Computed values

reaction Zr(CH3O)(MeCp)2(CH2)* → Zr(CH3O)(MeCp)2* + CH2* on Si-terminated ZrSi2(021) (axes c < a < b); optB88-vdW//rev-vdW-DF2 (remark: the same calculation in rev-vdW-DF2 missed its lab check); reaction barrier measured from the adsorbed reactant 0.70 eV
MoOCl(ads) → MoO(ads) + Cl(ads) on Mo3Si(110) (Si termination, Si precoverage 14.8 nm⁻²), in-plane cell area 1.35 nm²; rev-vdW-DF2 (remark: this method missed its lab check on clean surfaces' barriers; an adsorbed state may be short-lived; the layer has a lower arrangement that the search missed; the surface itself rearranges); reaction barrier measured from the adsorbed reactant 0.45 eV
Hf(HI)(NH)I2* → Hf(NH)I2* + HI* on Hf/N-terminated HfN(100); r2SCAN+rVV10//rev-vdW-DF2 (remark: the same calculation in rev-vdW-DF2 missed its lab check; freeing the products takes more than this barrier; a reactant or product has no intact minimum); reaction barrier measured from the adsorbed reactant 0.19 eV
SiI2CH3* decomposition to SiICH3* + I* on the Si termination of C49-TiSi2(021) in the a < c < b cell setting; r2SCAN+rVV10//rev-vdW-DF2 (remark: the same calculation in rev-vdW-DF2 missed its lab check; the surface itself rearranges); reaction barrier measured from the adsorbed reactant 0.27 eV
dissociation of adsorbed CF3C(O)2CC(CF3)O into adsorbed CF3C(O)CC(CF3)O and O on Ir(100); optB88-vdW//rev-vdW-DF2 (remark: the same calculation in rev-vdW-DF2 missed its lab check); reaction barrier measured from the adsorbed reactant 0.21 eV
reaction Si3H8* → SiH3SiH2SiH2* + H* on Si-terminated MnP-type RhSi(011) (axes b < a < c) precovered with 12.6 Si per nm², in-plane cell area 1.58 nm²; RPBE//rev-vdW-DF2 (remark: the search may have missed a lower arrangement of the layer; the reactant is unbound in this method, so this means little); reaction barrier measured from the adsorbed reactant 0.38 eV
SiClI2* dissociation to SiI2* and Cl* on NiSi(010) with mixed Ni/Si termination (indexed with b < a < c); RPBE//rev-vdW-DF2; reaction barrier measured from the adsorbed reactant 0.38 eV
reaction Sc(Me-amd)2* → Sc(Me-amd)* + Me-amd* on Sc/Si-terminated ScSi(010) (axes c < a < b), Me-amd: N,N'-dimethylacetamidinate; RPBE//rev-vdW-DF2 (remark: the saddle has no imaginary mode on a rigid slab; the barrier may be too low, as DFT didn't follow the whole path; the saddle is mainly another motion than the bond's breaking); reaction barrier measured from the adsorbed reactant 2.55 eV